First-principles data

Si–O bond cleavage in Si(OH)2F-OSiH3 (a cluster model of SiO2) by H3PO4 together with H3O⁺ in aqueous solution, 3 further explicit waters, etchant at 1 mol/L, its parts already together, associative path; ωB97M-V/SMD//B3LYP-D4 (remark: this method missed its lab check); ΔE‡_elec(gas) contribution to ΔG‡ (25 °C): 1.5 kJ mol⁻¹; continuum solvation contribution to the Gibbs energy of activation at 25 °C: -10.7 kJ mol⁻¹; vibrational zero-point term in the activation Gibbs energy at T = 25 °C: 12.9 kJ mol⁻¹; thermal enthalpy correction to ΔG‡ (excluding ZPE) at 25 °C: -5.1 kJ mol⁻¹; entropic component of the activation free energy (−TΔS, 25 °C): 66.5 kJ mol⁻¹
Si–N scission of a water-solvated silicon nitride cluster (Si(NH2)2F-NHSiH3) by HF in combination with the H3O⁺ cation, 3 further explicit waters, etchant at 1 mol/L, its parts already together, associative path; ωB97M-V/SMD//B3LYP-D4 (remark: this method missed its lab check; probably overstates the barrier, as another protonated group would leave first; ωB97M-V's Si-N barriers are far below those from measured etch rates); ΔE‡_elec(gas) contribution to ΔG‡ (25 °C): 31.1 kJ mol⁻¹; continuum solvation contribution to the Gibbs energy of activation at 25 °C: 9.9 kJ mol⁻¹; vibrational zero-point term in the activation Gibbs energy at T = 25 °C: -9.7 kJ mol⁻¹; thermal enthalpy correction to ΔG‡ (excluding ZPE) at 25 °C: 3.0 kJ mol⁻¹; entropic component of the activation free energy (−TΔS, 25 °C): -7.6 kJ mol⁻¹
aqueous GeCl(OH)2-OGeH3 + H3PO4 reaction (Ge–O cleavage, GeO2 cluster model), 3 further explicit waters, etchant at 1 mol/L, associative path; ωB97M-V/SMD//B3LYP-D4 (remark: this method missed its lab check; rough, as its top isn't a saddle); ΔE‡_elec(gas) contribution to ΔG‡ (25 °C): -56.3 kJ mol⁻¹; continuum solvation contribution to the Gibbs energy of activation at 25 °C: 20.4 kJ mol⁻¹; vibrational zero-point term in the activation Gibbs energy at T = 25 °C: 15.1 kJ mol⁻¹; thermal enthalpy correction to ΔG‡ (excluding ZPE) at 25 °C: -6.2 kJ mol⁻¹; entropic component of the activation free energy (−TΔS, 25 °C): 69.6 kJ mol⁻¹
cleavage of the Hf–O bond by aqueous OH⁻ in the Hf(OH)3-OHf(OH)3 cluster model of HfO2, 1 further explicit water, etchant at 1 mol/L, hydrolysis; ωB97M-V/SMD//B3LYP-D4 (remark: this method missed its lab check; the metal has fewer neighbors than in many solids, so may react far more easily than its film; the metal may hold too few waters; with so few waters the separated reactants lie too high, so the etchant seems too reactive; ωB97M-V's barriers on metals are below measured ones; forms with a further bridge, which can be much lower, were left out); ΔE‡_elec(gas) contribution to ΔG‡ (25 °C): 41.5 kJ mol⁻¹; continuum solvation contribution to the Gibbs energy of activation at 25 °C: 16.6 kJ mol⁻¹; vibrational zero-point term in the activation Gibbs energy at T = 25 °C: -1.2 kJ mol⁻¹; thermal enthalpy correction to ΔG‡ (excluding ZPE) at 25 °C: -3.0 kJ mol⁻¹; entropic component of the activation free energy (−TΔS, 25 °C): 5.5 kJ mol⁻¹